At the r²SCAN+D3(BJ) level, ordered Hf0.5Zr0.5I2Cl (C2, #5) (SL with (m, n) = (1, 1)) (remark: doubtful: the cell's symmetry or starting geometry may have kept it from a lower structure) shows a N(E) within ~0.4 eV of EF of 0.431 states/eV per atom. At the DFT-PBEsol level, Ti3Ta intermetallic (Pmmn, #59) shows a N(E) within ~0.4 eV of EF of 1.334 states/eV per atom. According to OFR2, BaPtGaSnGe (Aem2, #39) (SL with (m, n) = (1, 1)) has a N(E) within ~0.4 eV of EF of 0.364 states/eV per atom. According to BLYP, tantalum silicide (TaSi2) (I4/mmm, #139) has a N(E) within ~0.4 eV of EF of 0.293 states/eV per atom. At the DFT (r2SCAN) level, chromium zirconium tantalum carbide (CrZrTaC3) (Imm2, #44) shows a N(E) within ~0.4 eV of EF of 0.279 states/eV per atom, a spin polarisation of the electronic states near the Fermi level of 36.79 % and a maximum atom-resolved spin moment of 2.477 μ_B. At the DFT-PBEsol level, RhLi2Ga intermetallic (P21/m, #11) shows a N(E) within ~0.4 eV of EF of 0.378 states/eV per atom. At the MS-PBEl level, ordered Zr0.5Ti0.5Ir2Cu (P4/mmm, #123) (SL with (m, n) = (2, 2)) (remark: doubtful: the average over energy may be far from the value at the Fermi level itself, and can even change the other way) shows a N(E) within ~0.4 eV of EF of 0.719 states/eV per atom. According to DFT-PBEsol, Nb6GeSb (Pm-3, #200) (SL with (m, n) = (1, 1)) has a N(E) within ~0.4 eV of EF of 1.003 states/eV per atom, an isotropic shear modulus μ (Hill approximation) of 70.48 GPa, an E_Hill of 187.8 GPa, a highest phonon frequency at q = 0 for the cell used in the calculation of 217.2 cm^-1, a Poisson's ratio (Hill) of 0.333 and a polycrystalline P-wave velocity of 5.586 km s⁻¹. At the HSE06+D3(BJ) level, CdI2-type ZrTe2 shows a N(E) within ~0.4 eV of EF of 0.178 states/eV per atom. According to SG4, ordered InSe0.5S0.5 (P4/mmm, #123) (SL with (m, n) = (1, 1)) has a N(E) within ~0.4 eV of EF of 0.428 states/eV per atom. According to hybrid DFT (HSE06), AlAg (P-3m1) (2 + 2 superlattice) has a N(E) within ~0.4 eV of EF of 0.226 states/eV per atom, an isotropic shear modulus μ (Hill approximation) of 28.00 GPa, an E_Hill of 75.73 GPa, a Poisson's ratio (Hill) of 0.352, a polycrystalline P-wave velocity of 4.316 km s⁻¹ and a polycrystalline shear wave velocity of 2.060 km s⁻¹. According to DFT-PBEsol, CaCoRuSiGe (P4mm, #99) (SL with (m, n) = (2, 2)) has a N(E) within ~0.4 eV of EF of 0.655 states/eV per atom.